DFT results

Formula, Space group, Theory, Formation energy from the elements [eV/atom]
aluminium monoselenide, R3m, r²SCAN+rVV10, -0.82
elemental silicon, Pnna, r²SCAN, 0.10
Ca1 Ga2 S2 Se2, Cccm, r²SCANh, -1.26
Na1 Se2 Si1, P2/m, r²SCAN+rVV10, -0.85
Ga3 In1 N4, Pmn2_1, r²SCAN, -0.48
Ac1 Mo2 N9 W4, Amm2, r²SCAN, -0.79
Cs3 F12 O28 V13, I-43m, r²SCAN, -2.66
Ba2 H1 O9 Ti5, P4/mmm, r²SCAN, -3.00
Mo2 N6 Pd2 Ta5, P6_3/mmc, r²SCAN+rVV10, -1.03
Bi1 Ir1 S3, Pnma, r²SCAN+rVV10, -0.49
B6 Cu1 Na5 Nd4 O18, Cm, r²SCAN, -2.77
Ge3SbAs2, C2/m, r²SCAN+rVV10, 0.00